Simulation summary

Crystal, Space group, Case, experiment, Method, Remark, Surface energy per unit area [J m-2]
Ga3AlP2As2(010) slab, "Cm, monoclinic", 5.9 Å film, -, PET-OMat-S+D3(BJ) (machine-learned potential), -, 0.98
Sr2ZrTiO6(100) slab, "I4/m, tetragonal", 5.6 Å film, -, r2SCAN+D3(BJ), doubtful: it includes the strain energy of another functional's geometry, 1.30
Mn3Sn(0001) slab, "P63/mmc, hexagonal", 6.4 Å film, -, SevenNet-l3i5 (machine-learned potential), -, 1.15
GeSnSTe(11-20) slab, "R3m, rhombohedral", 8.3 Å film, -, PET-MAD-S 1.6 (machine-learned potential), -, 0.27
ZnAsS(010) slab, "Pnma, orthorhombic", 7.4 Å film, -, SevenNet-0 (machine-learned potential), -, 0.31
C40 TaSi2(0001) slab, -, 4.4 Å film, -, PBE, doubtful: it includes the strain energy of another functional's geometry, 2.23
CsSeO4, I41/amd, "(001) surface, 10.9 Å film", -, r²SCAN, -, 0.13
IrPdGe(100) slab, "P4/nmm, tetragonal", 5.7 Å film, -, RPBE, doubtful: it includes the strain energy of another functional's geometry, 1.34
Mg5ZnO6(010) slab, "Cmmm, orthorhombic", 6.3 Å film, -, rigid-ion Morse (force field), -, 1.10
fergusonite LaNbO4, C2/c, "(010) surface, 11.4 Å film", -, PET-MAD-S 1.6+D3(BJ) (machine-learned potential), -, 1.18
orthorhombic NiGe, Pnma, "(100) surface, 10.6 Å film", -, PBEsol, -, 2.03
Nb2CN(010) slab, "C2/m, monoclinic", 4.7 Å film, -, PBE, -, 2.65
alpha-ZrSi(010) slab, "Pnma, orthorhombic", 7.5 Å film, -, PBEsol, -, 2.04
hexagonal MoSi2(0001) slab, -, 6.6 Å film, -, PBEsol, -, 2.32
Hg2Zn2Se2TeS(11-20) slab, "R3m, rhombohedral", 6.4 Å film, -, PET-OMAD-S (machine-learned potential), -, 0.23
rock-salt CdO(110) slab, -, 6.7 Å film, "CdO (Fm-3m): mean surface energy 0.5 J/m² (rough surface enthalpy from heat of dissolution of powder, heat of solution calorimetry)", MACE-MPA-0 (machine-learned potential), -, 1.08